Simulation summary

| crystal | symmetry | experiment | theory | result |
|---|---|---|---|---|
| CaScB4C2 | No. 71 | - | r²SCAN | density 2.91 g/cm³; energy above competing phases 246 meV/atom; cohesive energy 6.13 eV/atom; states at Fermi level 0.23 per eV per atom |
| Cs2S2 | No. 71 | density = 3.83 g/cm³ | r²SCAN | density 3.18 g/cm³; energy above competing phases -53 meV/atom; cohesive energy 2.95 eV/atom |
| KCa7 | Fm-3m | - | r²SCAN | density 1.46 g/cm³; energy above competing phases 94 meV/atom; cohesive energy 1.83 eV/atom; states at Fermi level 1.33 per eV per atom |
| TlSb | No. 221 | - | r²SCAN+rVV10 | density 9.50 g/cm³; energy above competing phases 215 meV/atom; cohesive energy 2.36 eV/atom; states at Fermi level 0.57 per eV per atom |
| LaCuTeSe | No. 59 | - | r²SCAN | density 6.32 g/cm³; cohesive energy 4.50 eV/atom; states at Fermi level 0.16 per eV per atom |
| InAlSe3 | R3m | - | r²SCAN+rVV10 | density 4.95 g/cm³; energy above competing phases 30 meV/atom; cohesive energy 3.72 eV/atom |
| K2Lu3Zn6Ge4 | No. 164 | - | PBEsol | density 6.59 g/cm³; states at Fermi level 0.35 per eV per atom |
| Cs2NiI6 | I4/mmm | - | r²SCAN+rVV10 | density 5.07 g/cm³; energy above competing phases 67 meV/atom; cohesive energy 2.53 eV/atom |
| NaRh2O3(OH) | P21/m | - | r²SCAN | density 6.10 g/cm³; cohesive energy 4.37 eV/atom |
| LuHg3 | Cmcm | - | r²SCAN | density 14.29 g/cm³; energy above competing phases -37 meV/atom; cohesive energy 1.75 eV/atom; states at Fermi level 0.43 per eV per atom |
| TaBe2B3 | P3m1 | - | PBEsol | density 7.32 g/cm³; states at Fermi level 0.14 per eV per atom |
| NaBa2Nb3O10 | No. 119 | - | r²SCAN | density 5.14 g/cm³; energy above competing phases 25 meV/atom; cohesive energy 6.33 eV/atom |
| Sr3Al2As4 | No. 15 | density = 4.259 g/cm³ (monoclinic, 200 K, from X-ray cell) | r²SCAN+rVV10 | density 4.27 g/cm³; energy above competing phases -42 meV/atom; cohesive energy 4.01 eV/atom |
| LN-type ZnTiO3 | - | ZnTiO3 (R-3): density = 5.16 g/cm³ | r²SCAN+rVV10 | density 5.27 g/cm³; energy above competing phases 25 meV/atom; cohesive energy 5.71 eV/atom |
| Cs2ZnSiO4 | I-4 | - | LDA | density 5.48 g/cm³ |
| LiPaN2 | I41/amd | - | r²SCAN | density 7.93 g/cm³; energy above competing phases -168 meV/atom; cohesive energy 5.99 eV/atom |